With PBE0-D3(BJ), we obtain for the gas-phase reaction Al(SMe)3 → Al(SMe)2 + SMe a reactant Al-S distance to the leaving group of 2.173 Å, a total Wiberg-Mayer bond order to the leaving ligand of 1.03, a relaxed force constant of the bond that breaks of 225 N/m, a q_Bader(LG), reactant (LG = leaving group) of -0.75 e and a bond snapping energy (electronic, unrelaxed fragments) of 369 kJ/mol.

Calculations on the gas-phase reaction AlMe2(StBu) → AlMe2 + StBu with PBE0-D3(BJ) yield a reactant Al-S distance to the leaving group of 2.186 Å, a total Wiberg-Mayer bond order to the leaving ligand of 1.09, a relaxed force constant of the bond that breaks of 210 N/m, a q_Bader(LG), reactant (LG = leaving group) of -0.78 e and a bond snapping energy (electronic, unrelaxed fragments) of 387 kJ/mol.